{"formula": "RhCoHgGa", "sg": "F-43m", "xc": "PBEsol", "volume [Å³/atom]": 14.3}
{"formula": "RuOs2Pd4", "sg": "C2/m", "xc": "HSE06", "volume [Å³/atom]": 14.3}